Calculated properties

gaseous Zn(C10H18NO)2 (C10H18NO has SMILES CCC(CC)N=C(C)C=C(C)[O-]), from the crystal with space group P21/c, 4 formula units per primitive cell; rev-vdW-DF2; dipole moment: 2.87 D; mean Zn-O bond length: 1.966 Å; mean Zn-N bond length: 1.994 Å
*CH3CHNCH3 → *CH3CNCH3 + *H on the Al/Rh-terminated RhAl(110) facet; rev-vdW-DF2 (remark: this method missed its lab check); activation barrier from the adsorbed reactant: 0.18 eV; energy of the transition state relative to the gas-phase reactant: -0.98 eV
gaseous W(NtBu)(NMe2)⁺, singlet, cation of: (tert-butylimido)(dimethylamido)tungsten; PBE0-D3(BJ)//ωB97X-D3(BJ) (remark: a ground state's spin is unsure); electronic energy of the triplet relative to the singlet: -0.01 eV
Si(100)-(2×1), with one H on each dimer atom, etch step (*Si)2(*SiH)SiH + H2(g) → (*Si)(*SiH)SiH2 + *SiH (H2 breaking the Si-Si back bond), 1.18 nm² cell; ωB97M-V//r2SCAN+rVV10 with a CCSD(T) cluster correction (remark: r2SCAN+rVV10 missed its lab check on barriers); activation barrier (from the adsorbed state): 2.95 eV; transition-state energy (relative to the separated reactants): 2.88 eV; reverse barrier: 2.34 eV; overall barrier (largest rise from any state to a later one): 2.95 eV